Q: What does DFT-PBEsol give for the B-decorated (0001) Σ7 twist GB in HCP Ru (solute coverage of 0.75 nm⁻²) (remark: the same calculation in r2SCAN missed its lab check)?
A: The min. E_seg, E(most stable segregation site) − E(most stable site in bulk Ru) is -1.35 eV.